DFT results

Formula & Symmetry & Case & Functional & Remark & Result \\
\hline
amorphous HfO2 with 6.7 OH per nm² & - & reaction nPrCOOH → C4H7O2* + H* (by O-H scission; nPrCOOH = butanoic acid), 1.19 nm² cell & r2SCAN+rVV10 & one patch of a glass that a learned potential made; other bonds change too & length of the H-O bond created by the reaction, measured in the product 0.98 Å; length of the O-Hf bond created by the reaction, measured in the product 2.26 Å \\
breaking of the Hf-O bond in a cluster model of HfO2, Hf(OH)3-OHf(OH)3, by aqueous H2O2 along a pathway that preserves the latter's O-O bond & - & 3 further explicit waters, etchant at 1 mol/L, a path on which the metal first binds the new group & r2SCAN-D4/SMD//B3LYP-D4 & this method missed its lab check; includes the metal's uptake of water; the metal may hold too few waters; forms with a further bridge, which can be much lower, were left out & ΔG(separated reactants → Int3, 25 °C) with the bond unbroken and a new metal-bound group other than H₂O -98.3 kJ/mol; ΔG(isolated reactants → TS4 with 2 H transfers) at 25 °C -56.2 kJ/mol; Gibbs energy of the fourth intermediate relative to the separated reactants (with the bond whole and a new group other than water on the metal, 25 °C) -56.8 kJ/mol; G_rel of the 5th TS (Hf-O bond scission, T = 25 °C, referenced to separated reactants) -49.7 kJ/mol; ΔG of the product complex vs. separated reactants (25 °C) -56.7 kJ/mol \\
HfZrO4 & Pc & Al on Zr's site next to interstitial H, polar orthorhombic phase, Hf and Zr in alternate (001) planes, charge -2, C1 symmetry, local vibrational mode: the highest of 3 & r²SCAN & - & harmonic wavenumber 1526 cm^-1; harmonic mode frequency ω (96-site supercell, Brillouin zone sampled at one point) 1500 cm^-1; wavenumber ν̃ in the harmonic approximation for ²H on the defect's H site 1092 cm^-1 \\
a-SiO2 with OH coverage of 4.1 nm⁻² & - & C atom (in C8H26N4Zr; bonded to 3 H and N; one of 8 alike) of reacted Zr(NMe2)4 (turned into C8H26N4Zr (with H2 from the slab, on O)), coverage 0.69 per nm² & PBEsol ΔSCF on r2SCAN+rVV10 geometries & its lab check passed, but had no case like this; one small patch, and a learned potential made the glass; the surface is metastable, as it has a lower form; other products may be lower & BE(C 1s) relative to E_vac of the surface prior to adsorption (single-line experimental calibration) 291.34 eV \\
polar orthorhombic (Pca21) Hf0.5Zr0.5O2 with Gd on 12.5% of the cation sites, Ge on 6.25% of the cation sites and compensating vacancies on 3.12% of the O sites & - & stress-free, one quasi-random Hf13Zr13Gd4Ge2O62 cell & r2SCAN+rVV10 & - & Born effective charge Z* of Gd (average) 4.06 e; Born effective charge Z* of Hf (average) 5.21 e; Born effective charge Z* of Zr (average) 5.26 e; Born effective charge Z* of Ge (average) 3.88 e; Born effective charge Z* of O (average) -2.58 e \\
fcc Ir(111) / Mo-terminated A15 Mo3Si(001) junction & - & listed from the bottom up, matched at 15:4 surface cells, strained by up to 1.1%, each crystal's close-packed rows turned from the last one's by 14° & r²SCAN & this method missed its lab check; an idealized interface & work of adhesion between bottom Ir and top Mo3Si 5.40 J m⁻² \\
bare Si(100) with tilted surface dimers in a p(2×2) arrangement & - & etch step CHF3(g) → CHF2 (on 1 Si) + F (on 1 Si) (CHF3 breaking its C-F bond), 1.18 nm² cell & r2SCAN+rVV10 & not checked against measurements & pre-reaction adsorption energy, negative for a bound state -0.26 eV; E(product) − E(separated reactants) -2.68 eV \\
ethylbenzene-covered Ru(0001) & - & 1.02 nm² cell, PhEt: ethylbenzene & optB88-vdW//rev-vdW-DF2 & not checked against measurements & average adsorption energy per adsorbate at a coverage of 1.0 nm⁻² (negative if bound) -2.38 eV; average adsorption energy per adsorbate at a coverage of 2.0 nm⁻² (negative if bound) -2.00 eV; average adsorption energy per adsorbate at a coverage of 2.9 nm⁻² (negative if bound) -1.37 eV \\
MgO & Fm-3m & interstitial P & r²SCAN & the spin is unsure; a lower state may be missing; the guest may have taken a host atom's site & N_unpaired (q = -3) 0.0 \\
gas-phase ion-pair formation e⁻ + Ti(allyl)Cl3 → Ti(allyl)Cl2⁺ + Cl⁻ + e⁻ & - & - & B2GP-PLYP-D3(BJ)//ωB97X-D3(BJ) & not checked against measurements & thermodynamic energy threshold E_thr at 0 K 7.63 eV \\
4H-carborundum & - & Zr diffusing interstitially, path: the lowest for long-range travel within one plane, charge 0 & HSE06 & a change of spin could lower the barrier; the supercell may bias an open shell's anisotropy; not checked against measurements & lowest principal component of the activation elastic dipole tensor, transition state minus the orientation average of the ground state (positive if the crystal expands) -10.1 eV; middle eigenvalue of ΔP = P_saddle − ⟨P_ground state⟩, with ⟨ ⟩ the average over orientations (positive for lattice expansion) 1.4 eV; maximum eigenvalue of the elastic dipole difference P_saddle − ⟨P_gs⟩, with ⟨ ⟩ the average over orientations (positive = expansive) 10.7 eV \\
pseudomorphic osmium on tungsten (100) & - & - & r2SCAN+rVV10 & - & film strain from lattice misfit, bcc (100) at the same volume per atom as the unstrained state (positive for tension) 4.3 % \\